At the HSE06 level, monoclinic ZrU3S4Se4 (Pm) (remark: doubtful: it includes the strain energy of another functional's geometry) shows an energy of mixing from USSe and ZrSSe in the Pnma structure of 9.391 meV/atom.